First-principles data

Q: What does detailed balance with unit sticking on r2SCAN+rVV10//rev-vdW-DF2 give for cyclo[CH2CH2CH2CHCH] adsorbed on Mo/Si-terminated tetragonal MoSi2(110) (remark: the same calculation in rev-vdW-DF2 missed its lab check on binding energies)?
A: The lg(k_des/s⁻¹) at T = 200 °C is 4.3, the lg(k_des/s⁻¹) at T = 300 °C is 6.7 and the lg(k_des/s⁻¹) at T = 400 °C is 8.4.

Task: estimate the RPBE result for H2O on clean RuAl(110) (molecular adsorbate, areal density 1.00 nm⁻²) (remark: the same calculation in r2SCAN+rVV10 missed its lab check).
Answer: adsorption energy, negative when adsorption is favourable -0.20 eV